First-principles data

Formula  Space group  System  Functional  Remark  Result
orthorhombic Ga4As3Bi  Pmm2  ε_biax = +0.75% in the (001) plane  DFT (PBEsol)  -  electronic density of states near the Fermi level (within about 0.2 eV) 0.019 states/eV per atom; E_strained − E_unstrained 0.705 meV per atom; average in-plane stress (tensile positive) 0.695 GPa
orthorhombic Cd3PBi  Cmme  P = 1 GPa  PW91  doubtful  electronic density of states near the Fermi level (within about 0.2 eV) 0.324 states/eV per atom